Simulation summary

compound & symmetry & case & method & remark & result \\
\hline
tetragonal Ag$_{4}$GeNi$_{4}$ & I4/mmm, #139 & - & DFT (PBEsol) & - & net magnetic moment 0.03 μB/atom \\
orthorhombic CCr$_{3}$NV & Imm2, #44 & - & r2SCAN meta-GGA & - & density 6.541 g/cm³; mean distance to the nearest neighbour 1.900 Å; lattice constant a 3.914 Å; lattice constant b 3.982 Å; lattice constant c 7.588 Å; mean distance from the Cr site to its 3 nearest neighbours 1.946 Å \\
tetragonal PdV & P4/nmm, #129 & - & DFT (PBEsol) & - & Drude plasma energy (mean over directions) 4.904 eV; Drude plasma energy (in the basal plane) 5.521 eV; resistivity times mean free path, ρλ (mean over directions) 8.434 10⁻¹⁶ Ω m²; resistivity times mean free path, ρλ (in the basal plane) 6.600 10⁻¹⁶ Ω m²; resistivity times mean free path, ρλ (along c) 18.98 10⁻¹⁶ Ω m² \\
tetragonal AlGaN$_{2}$ & P$\bar{4}$m2, #115 & - & HSE06 hybrid DFT & - & theoretical band gap 4.11 eV \\
rhombohedral CCaMnO$_{6}$Si & R3, #146 & - & PBEsol+SOC & - & net magnetic moment 0.50 μB/atom \\
monoclinic Au$_{3}$CaSi$_{6}$Sr$_{2}$ & C2/m, #12 & - & DFT (PBEsol) & without LO-TO splitting & highest zone-center phonon frequency 310 cm-1 \\
SrNi2As2 & I4/mmm & -1.5% biaxial strain in the (100) plane & DFT (PBEsol) & - & volume 16.7 Å³/atom \\
cubic CoReRhSi & F$\bar{4}$3m, #216 & - & HISS & - & theoretical band gap 0.00 eV \\